DFT results

RuIrSi2 [P4/mmm, no. 123]
functional: PET-OMAD-S (machine-learned potential)
lowest ω_opt(Γ) (< 0 if imaginary): 95.73 cm⁻¹

Bi2InSbTe6 [Pm]
functional: MACE-MPA-0+D3(BJ) (machine-learned potential)
lowest ω_opt(Γ) (< 0 if imaginary): 34.21 cm⁻¹

W2Mo2Se7Te [Pm, no. 6]
functional: MACE-MPA-0+D3(BJ) (machine-learned potential)
lowest ω_opt(Γ) (< 0 if imaginary): 59.18 cm⁻¹

ordered In0.6Ga0.4As [Imm2, no. 44]
functional: SevenNet-l3i5 (machine-learned potential)
lowest ω_opt(Γ) (< 0 if imaginary): 48.01 cm⁻¹

Cd2AsCl [R3m, no. 160]
functional: DFT-PBEsol
lowest ω_opt(Γ) (< 0 if imaginary): 28.11 cm⁻¹

PdSeS [Pca21, no. 29]
functional: PET-MAD-S 1.6 (machine-learned potential)
remark: doubtful: it relaxed to a cell whose proportions differ from the given one's by over 8%
lowest ω_opt(Γ) (< 0 if imaginary): 23.06 cm⁻¹

ordered Hg0.5Zn0.5Se [P63mc, no. 186]
functional: PET-MAD-S 1.6 (machine-learned potential)
lowest ω_opt(Γ) (< 0 if imaginary): 20.58 cm⁻¹

In2CS [R3m]
functional: PET-OMat-S (machine-learned potential)
lowest ω_opt(Γ) (< 0 if imaginary): 66.98 cm⁻¹